First-principles data

[DFT (r2SCAN)] Gd-Pd-Al compound GdPdAl in Pnma: elastic constant (C44) = 57.9 GPa, elastic constant (C55) = 24.9 GPa, elastic constant (C66) = 28.5 GPa
[DFT (r2SCAN)] La-Sc-Zn compound La₂ScZn in Imm2: elastic constant (C11) = 70.3 GPa, elastic constant (C12) = 26.5 GPa, elastic constant (C13) = 25.0 GPa, elastic constant (C22) = 77.3 GPa, elastic constant (C23) = 20.3 GPa, elastic constant (C33) = 65.2 GPa
[DFT (r2SCAN)] MnAl5 in Pmma: elastic constant (C11) = 181 GPa, elastic constant (C12) = 57.0 GPa, elastic constant (C13) = 39.0 GPa, elastic constant (C22) = 107 GPa, elastic constant (C23) = 64.6 GPa, elastic constant (C33) = 178 GPa
[r2SCAN+U] Bi₁₂MnO₂₀ (bismuth manganese oxide) in C2: elastic constant (C46) = -2.5 GPa